Computed values

Formula  Symmetry  Theory  Result
Cr2FeIr  Immm  DFT-r2SCAN  CIELAB lightness 82; color coordinate a* -1; CIELAB yellow-blue coordinate b* -1; C*_ab 1
CsPaBr6  R-3m  DFT-HSE06  calculated bandgap 3.4 eV